According to DFT (LDA), YAl (Cmcm) has an average DOS within approximately ±0.2 eV of the Fermi level of 1.186 states/eV per atom and an average vF of 2.669 10⁵ m/s.

According to vdW-DF-cx, Ti2N (P-3m1) (constrained to the Hf2N lattice) has an average DOS within approximately ±0.2 eV of the Fermi level of 0.982 states/eV per atom and an average vF of 2.028 10⁵ m/s.